Calculated properties

Q: What does RPBE//r2SCAN+rVV10 give for the removal of one surface atom as AlO(g) on initially unpassivated NiAl(110) with oxygen adsorbed to an areal density of 17.3 atoms/nm² (0.92 nm² cell) (remark: not checked against measurements; a rebuilt layer, which a real surface needn't reach; an upper bound; its electronic state is in doubt; r2SCAN+rVV10's magnetism here may be an artefact)?
A: The lowest removal energy found among the sites, with any ligands supplied by the surface is 5.17 eV.

Q: What does HSE06//r2SCAN+rVV10 give for the removal of one surface atom as InCl3(g) on HCl-treated bixbyite In2O3(111) (bare before treatment, 6.8 HCl/nm² adsorbed) (1.78 nm² cell) (remark: not checked against measurements; a rebuilt layer, which a real surface needn't reach; an upper bound)?
A: The lowest removal energy found among the sites, with any ligands supplied by the surface is 1.30 eV.

Q: What does HSE06//r2SCAN+rVV10 give for the removal of one surface atom as InBr3(g) on initially clean InP(110) with 6.1 adsorbed HBr molecules per nm² (1.47 nm² cell) (remark: not checked against measurements; a rebuilt layer, which a real surface needn't reach; an upper bound)?
A: The lowest removal energy found among the sites, with any ligands supplied by the surface is 1.10 eV.

Task: estimate the RPBE//r2SCAN+rVV10 result for the removal of one surface atom as SiF3(g) on initially bare Si0.5Ge0.5(100), with buckled dimers (p(2×2)), after adsorbing 9.8 F per nm² (1.23 nm² cell) (remark: not checked against measurements; a rebuilt layer, which a real surface needn't reach; an upper bound; one random arrangement of the alloy).
Answer: lowest removal energy found among the sites, with any ligands supplied by the surface 2.14 eV